r²SCAN gives Sn3HgMg4S6Te2 (space group No. 107) a computed energy gap of 0.00 eV. PBEsol gives a neutral zinc vacancy (V_Zn) (next to 4 Ir and 6 Zn) in intermetallic CaIr4Zn8 (space group No. 139) (relative to the pure elements, supercell of 26 atoms) a defect formation energy of 1.97 eV. LDA+U predicts that cadmium replacing scandium (Cd_Sc) in ScNi2AsO6 (space group No. 146) (1 out of 4) has a net spin magnetization integrated over the cell of 1 μ_B and a highest spin moment of any atom of 1.660 μ_B. SevenNet-l3i5 (machine-learned potential) gives Fe5Co7 (space group P3m1) an elastic constant C44 of 92.78 GPa and a ν (Hill average) of 0.297.